First-principles data

According to HSE06, a Ge atom (bonded to 4 Ge at 2.45 to 2.46 Å; 8.6 Å into the Ge from the interface) in a stack of GeO$_2$ on (001) germanium (model 2) (remark: one small model of the interface) has a ground-state Ge partial charge from intrinsic atomic orbitals of 0.00 e.